Simulation summary

compound  space group  system  functional  remark  result
tetragonal SrC2  I4/mmm  (110) surface, 14.6 Å film  GGA-PBE  -  calculated smallest direct gap 1.972 eV
Si4CGe3  Amm2  -  GGA-PBEsol  -  density of states within about 0.4 eV of the Fermi level 0.147 states/eV per atom
Na3LiGa4S8  P-4  -  GGA-PBEsol  -  hole mass (harmonic mean over directions) 0.629 m_e
BN  -  sheet  r2SCANh  -  calculated band gap 5.80 eV
BiSbSe₂Te  -  2D form  GGA-PBEsol  -  lattice constant a 4.124 Å; lattice constant b 7.157 Å; height between the outermost atoms 7.223 Å
WO₃  P4/mmm  neutral W vacancy (V_W), under -1% of biaxial strain in the (001) plane, 32-atom cell, W-rich  GGA-PBE  doubtful: it includes the strain energy of another functional's geometry  defect formation energy 16.31 eV
TiPdGe  P31m  neutral Ge vacancy (V_Ge) (next to 6 Pd and 3 Ti), 27-atom cell, from the pure elements  PBE+rVV10L  doubtful: it includes the strain energy of another functional's geometry  defect formation energy 0.94 eV
GaAl6  C2/m  (100) surface, 9.4 Å film  GGA-PBEsol  -  surface energy 1.03 J/m²